Calculated properties

r2SCAN+rVV10 with HSE06 band edges gives I-42d CuAlTe2(110) on I-43m Li3NbO4(110) a valence offset (film less substrate) of 3.99 eV and a conduction offset (film less substrate) of 0.622 eV.